compound & system & theory & remark & ΔE$_{ads}$ for the molecularly adsorbed state (negative = stable) [eV] \\
\hline
bare (110) face of tungsten & (3-aminopropyl)triethoxysilane adsorbed, A = 1.13 nm² per cell & rev-vdW-DF2//r2SCAN+rVV10 & this method missed its lab check on desorption & -2.46 \\
bare Cu(111) & tetrakis(tert-butoxo)hafnium adsorbed on a full inhibitor layer of butylphosphonic acid (bound by BuPO3H2 → PC4H10O3* + ½ H2; 5.4 per nm²), less one molecule per cell,, 1.48 nm² cell & rev-vdW-DF2//r2SCAN+rVV10 & not checked against measurements; the reference layer relaxed to a lower form & -0.66 \\
bare TiN(100) surface & tricarbonyl(2,3-dimethylbutadiene)ruthenium adsorbed on a full inhibitor layer of butanethiol (bound by BuSH → C4H9S* + ½ H2; 5.6 per nm²), A = 1.78 nm² per cell & optB88-vdW//r2SCAN+rVV10 & not checked against measurements; its electronic state is in doubt; the reference layer relaxed to a lower form & -0.62 \\
bare Ru(0001) & tetrakis(dimethylamido)hafnium adsorbed on a full inhibitor layer of aniline (bound by aniline → C6H6N* + ½ H2; 1.9 per nm²), less one molecule per cell,, 1.57 nm² cell & rev-vdW-DF2//r2SCAN+rVV10 & not checked against measurements & -2.32 \\
amorphous SiO2 with 4.1 OH per nm² & (1-ethyl-1,4-cyclohexadiene)(ethylbenzene)ruthenium adsorbed on a full inhibitor layer of (dimethylamino)trimethylsilane (bound by SiMe3(NMe2) + H* → SiC3H9* + C2H7N; 2.8 per nm²), less one molecule per cell,, 1.45 nm² cell & rev-vdW-DF2//r2SCAN+rVV10 & not checked against measurements; one patch of a glass that a learned potential made; the slab has a lower form & -0.78 \\
O-precovered Mo(110) (θ = 0.5 ML, threefold hollows, 2×1 structure) & HfCl4 adsorbed, A = 1.12 nm² per cell & r2SCAN+rVV10 & not checked against measurements & -2.45 \\
amorphous TiO2 with 4.1 OH per nm² & butanal adsorbed, 1.46 nm² cell & ωB97M-V//r2SCAN+rVV10 & not checked against measurements; one patch of a glass that a learned potential made & -1.24 \\
Cu2O(100) with 5.6 bridging OH per nm² (a model of copper's native oxide) & bis(ethylcyclopentadienyl)ruthenium adsorbed on a full inhibitor layer of ethanol (bound by EtOH + OH* → C2H5O* + H2O; 5.6 per nm²), 1.43 nm² cell & HSE06-D3(BJ)//r2SCAN+rVV10 & not checked against measurements & -0.60 \\
amorphous HfO$_2$ with 6.7 OH per 100 Å² of surface & H2O adsorbed on a full inhibitor layer of butanethiol (bound by BuSH + OH* → C4H9S* + H2O; 3.3 per nm²), A = 1.19 nm² per cell & optB88-vdW//r2SCAN+rVV10 & r2SCAN+rVV10 missed its lab check on layers' densities and losses; one patch of a glass that a learned potential made & -0.59 \\
bare amorphous Al2O3 & MoF6 adsorbed, 1.11 nm² cell & rev-vdW-DF2//r2SCAN+rVV10 & this method missed its lab check on desorption; one patch of a glass that a learned potential made; the adsorbed molecule has a nearly broken bond & -2.16 \\
hydroxylated monoclinic ZrO2(-111), with 4.5 bridging OH per nm² & MoCl5 adsorbed on a full inhibitor layer of bis(dimethylamino)dimethylsilane (bound by SiMe2(NMe2)2 + H* → SiC4H12N* + C2H7N; 2.3 per nm²), less one molecule per cell,, 1.33 nm² cell & r2SCAN+rVV10 & not checked against measurements; includes a rearrangement of the surface & -3.59 \\
β-Si3N4(0001) with 6.0 OH and 6.0 NH per nm² & aniline adsorbed, 1.50 nm² cell & optB88-vdW//r2SCAN+rVV10 & not checked against measurements; the slab has a lower form & -0.86 \\